Calculated properties

formula & space group & system & functional & remark & result \\
\hline
Ca$_2$GeS$_4$ & P2$_1$, no. 4 & selenium on the sulfur site (Se$_\text{S}$) (site 3 of 4), on 1 of 16 sublattice sites & MACE-MPA-0 (machine-learned potential) & - & substitution energy E$_{sub}$ 0.19 eV \\
Mg$_4$Au$_3$In & R$\bar{3}$m, no. 166 & - & AM05 & - & electronic density of states near the Fermi level (within about 0.4 eV) 0.284 states/eV per atom \\
InAl2Ga2P3As2 & Cm & - & HSE & - & alloy formation enthalpy from the Imm2 parent compounds InAl$_4$P$_3$As$_2$ and InGa$_4$P$_3$As$_2$ 1.988 meV atom⁻¹ \\
AuAg$_{14}$Bi & Amm2, no. 38 & - & SCAN+rVV10 & - & electronic density of states near the Fermi level (within about 0.4 eV) 0.287 states/eV per atom \\
Hf$_4$TeS$_3$H$_4$Br$_4$ & R3m, no. 160 & - & rev-vdW-DF2 & - & alloy formation enthalpy from the R3m parent compounds HfSHBr and HfTeHBr 5.106 meV atom⁻¹ \\
KTlCu2Cl4 & I222 & - & MACE-MPA-0 (machine-learned potential) & - & enthalpy of formation -1.07 eV per atom \\
In$_3$Bi$_3$S$_8$ & R$\bar{3}$m, no. 166 & - & PET-OMAD-S (machine-learned potential) & doubtful: it relaxed to a cell whose proportions differ from the given one's by over 8% & G$_{VRH}$ 16.16 GPa; VRH Young's modulus 42.90 GPa; elastic tensor component C$_{11}$ 86.70 GPa; elastic tensor component C$_{12}$ 55.57 GPa; elastic tensor component C$_{13}$ 30.19 GPa; elastic tensor component C$_{33}$ 34.44 GPa \\
MgHgTe$_2$(100) surface & Pmn2$_1$, no. 31 & 11.5 Å slab & GGA-PBEsol & - & electron affinity 4.03 eV \\
Li$_2$MnF$_5$ & P$\bar{1}$, no. 2 & oxygen on the fluorine site (O$_\text{F}$) (next to 2 Li and 2 Mn), on 1 of 20 sublattice sites & HSE12 & - & calculated widest gap in the density of states around E$_F$ 4.255 eV; calculated electronic gap between occupied and empty levels 4.255 eV; total spin moment m$_s$ of the cell 1 μB; largest on-site spin moment 3.483 μB \\
MgBe$_2$P$_2$(11$\bar{2}$0) surface & P$\bar{3}$m1, no. 164 & 9.1 Å slab & HSE & - & electron affinity 3.70 eV \\
Zr2Rh2Ag & P4/mbm & - & SevenNet-l3i5 (machine-learned potential) & - & lowest ω$_{opt}$(Γ) (< 0 if imaginary) 49.47 cm⁻¹ \\
CaMgP$_2$Se$_6$ & R3, no. 146 & 2D form, 2 ML & MGGAC & - & electron band mass 0.47 m₀ \\
CsCuSe & Cmcm & neutral Se vacancy, 36-atom cell & r²SCAN & - & mean radial shift ⟨Δr⟩ of the defect's first neighbours (negative if inward) -0.090 Å; maximum host-atom displacement 0.138 Å \\
TiIrRhIn & I-4m2 & Nb substituting for Ti, 1 in 8 & r²SCAN+rVV10 & - & substitution energy E$_{sub}$ 1.00 eV \\
AlP3 & - & (10-11) film, about 10 Å thick, with In for the outermost Al & HISS & doubtful: this k-mesh is coarse for a metal & electron affinity 3.54 eV \\
Ba$_2$CN$_2$I$_2$ & C2/m, no. 12 & - & vdW-DF2 & - & hole eff. mass (directional harmonic avg.) 1.143 m₀ \\
Ba2HgSb2 & Cmc21 & - & r²SCAN & - & electron band mass 0.11 m₀ \\
Sn$_2$Zr$_3$Se$_8$(110) surface & C2/m, no. 12 & 20.0 Å slab & HISS & - & calculated VBM–CBM gap 1.55 eV \\
MgCdSe$_2$ & Pmc2$_1$, no. 26 & neutral selenium vacancy (V$_\text{Se}$) (site 2 of 2), 32-site supercell & GGA-PBEsol & - & mean radial shift ⟨Δr⟩ of the defect's first neighbours (negative if inward) -0.322 Å; maximum host-atom displacement 0.751 Å \\
VNbCSn & P$\bar{6}$m2, no. 187 & - & rev-vdW-DF2 & - & electronic density of states near the Fermi level (within about 0.4 eV) 0.664 states/eV per atom \\
CsYbS2 & P63/mmc & As substituting for S, 1 in 16 & TM & - & electronic density of states near the Fermi level (within about 0.4 eV) 0.208 states/eV per atom \\
Ta$_2$Mo$_9$ & P$\bar{1}$, no. 2 & - & PET-MAD-S 1.6 (machine-learned potential) & - & G$_{VRH}$ 97.26 GPa; VRH Young's modulus 246.4 GPa; Hill-averaged Poisson ratio 0.267; polycrystalline P-wave velocity 5.162 km s⁻¹; aggregate shear-wave velocity V$_S$ 2.911 km s⁻¹; elastic-constant Debye temperature T$_D$ 381.7 K \\
Ta$_3$Ni & Pm$\bar{3}$n, no. 223 & gold on the nickel site (Au$_\text{Ni}$), on 1 of 8 sublattice sites & r²SCAN & - & substitution energy E$_{sub}$ 0.13 eV \\
Hg$_2$ZnSe$_3$(11$\bar{2}$0) surface & P3m1, no. 156 & 6.3 Å slab & GGA-PBEsol & - & electron affinity 4.43 eV \\